First-principles data

r2SCAN+rVV10 run on BaFe2Se3 (space group Pmc21) finished: Bader volume averaged over Ba sites = 28.2 Å³, Bader volume averaged over Fe sites = 12.6 Å³, Bader volume averaged over Se sites = 31.7 Å³
DFT-r2SCAN run on HfNb2Cr8Al (space group R3m) finished: ε″ (interband, 0.5 eV) = 71, ε″ (interband, 0.75 eV) = 55, ε″ (interband, 1 eV) = 45, ε″ (interband, 1.25 eV) = 43, ε″ (interband, 1.5 eV) = 41, ε″ (interband, 2 eV) = 42
r2SCAN shifted to the HSE06 gap run on Ca2PbSi3O9 (space group P-1) finished: direct optical absorption onset E_onset at 1 μm⁻¹ = 5.80 eV, theoretical absorption onset energy minus bandgap = 0.02 eV, direct optical absorption onset E_onset at 10 μm⁻¹ = 6.12 eV, optical absorption coefficient for vertical transitions at a wavelength of 589 nm = 0.00 per μm, ideal solar cell efficiency for a 0.5 μm thick absorber with direct absorption only = 0.0 %
DFT-r2SCAN run on Ta2MoSi2 (space group P4/mbm) finished: product of resistivity and electron mean free path along the least favourable axis = 15.9 ×10⁻¹⁶ Ω m²